Computed values

[HSE] MgCdZn4Te6 in P1, neutral Zn vacancy (site 4 of 4), 36-atom cell, from the pure elements (remark: doubtful: it includes the strain energy of another functional's geometry): defect formation energy = 3.5 eV
[HSE] ordered Cd0.5Zn0.5O in Cm, v_{Cd}⁰ (site 2 of 4), vs. pure elements, 32 atoms/cell (remark: doubtful: it includes the strain energy of another functional's geometry): defect formation energy = 5.6 eV